Simulation summary

Task: estimate the DFT-PBEsol result for tetragonal Ti3Si2 (space group P4/mbm).
Answer: formation energy -0.84 eV per atom

Q: What does DFT (r2SCAN) give for monoclinic HfPb2GeN4 (space group Cm)?
A: The mean distance from the Pb site to its 3 nearest neighbours is 2.398 Å.

Q: What does DFT (r2SCAN) give for LuSc2InN4 (space group P4/mmm)?
A: The density is 7.341 g/cm³, the mean distance to the nearest neighbour is 2.309 Å, the lattice constant a is 4.620 Å, the lattice constant c is 4.618 Å and the mean distance from the Lu site to its 6 nearest neighbours is 2.310 Å.

Task: estimate the hybrid DFT (HSE06) result for orthorhombic FeBa2O3 (space group Immm) (remark: doubtful).
Answer: lowest optical phonon at the zone centre (negative if imaginary) 75.12 cm⁻¹

Q: What does MACE-MPA-0+D3(BJ) (machine-learned potential) give for triclinic GaScZnSe3Te (space group P1)?
A: The formation energy is -0.79 eV per atom.

Q: What does DFT-PBEsol give for BaSrGa4S4Se4 (space group C222) (at 4 GPa) (remark: without LO-TO splitting)?
A: The highest zone-center phonon is 386 cm⁻¹.

Q: What does rVV10 give for monoclinic AuAgS (space group P2_1/m)?
A: The formation energy is -0.07 eV per atom.

Q: What does DFT (r2SCAN) give for monoclinic BiNb3TaN3 (space group Cm)?
A: The mean distance from the Bi site to its 6 nearest neighbours is 3.048 Å.